Calculated properties

Ga2 Mg1 N4 Sn1 (Pm, monoclinic), neutral vacant Ga site (site 2 of 2), vs. pure elements, 32 atoms/cell
functional: PBEsol
formation energy: 7.4 eV

Ag3 Al2 Sr1 (Cmcm, orthorhombic), neutral interstitial N atom, vs. pure elements, 24 atoms/cell
functional: SCAN+rVV10
remark: doubtful: it includes the strain energy of another functional's geometry
formation energy: -0.7 eV

ordered HfGa₀.₅Al₁.₅ (R3̄m, rhombohedral), neutral Al-on-Hf antisite defect, vs. pure elements, 24 atoms/cell
functional: TM
remark: doubtful: it includes the strain energy of another functional's geometry
formation energy: 1.9 eV

Al4P3As (Amm2), neutral P vacancy (site 1 of 4), 32-atom cell, from the pure elements
functional: r²SCAN+D4
remark: doubtful: it includes the strain energy of another functional's geometry
formation energy: 4.9 eV

Cr1 Mn1 V2 (Fm3̄m, cubic), neutral interstitial N atom, vs. pure elements, 32 atoms/cell
functional: r2SCAN
formation energy: -1.1 eV

Al1 Ga5 In1 Sb7 (Cm, monoclinic), neutral vacant Sb site (site 4 of 7), vs. pure elements, 28 atoms/cell
functional: optB88-vdW
remark: doubtful: it includes the strain energy of another functional's geometry
formation energy: 1.8 eV

Ag1 C1 N1 O1 (R3̄, rhombohedral), neutral C-on-N antisite defect, vs. pure elements, 24 atoms/cell
functional: HSE06
formation energy: 0.4 eV

Co3 Cu1 Ni3 (P6₃/m, hexagonal), neutral Ni-on-Cu antisite defect, vs. pure elements, 28 atoms/cell
functional: PBEsol
formation energy: -0.4 eV

ordered ZrPdAgIn₀.₅Al₀.₅ (P4̄m2, tetragonal), neutral Al-on-Zr antisite defect (14-fold site), vs. pure elements, 32 atoms/cell
functional: PET-MAD-S 1.6 (machine-learned potential)
formation energy: 0.8 eV

Pd6 Zn1 Zr1 (P4/mmm, tetragonal), neutral vacant Zr site, vs. pure elements, 32 atoms/cell
functional: optB88-vdW
remark: doubtful: it includes the strain energy of another functional's geometry
formation energy: 4.9 eV

Cu1 Se1 Tl1 (P4/nmm, tetragonal), neutral vacant Cu site, vs. pure elements, 24 atoms/cell
functional: MACE-MPA-0 (machine-learned potential)
remark: doubtful: it includes the strain energy of another functional's geometry
formation energy: -0.1 eV

Ti2PtAl3 (Imma), neutral Ti vacancy (next to 10 Al and 2 Ti), 24-atom cell, from the pure elements
functional: r²SCAN-L
remark: doubtful: it includes the strain energy of another functional's geometry
formation energy: 2.4 eV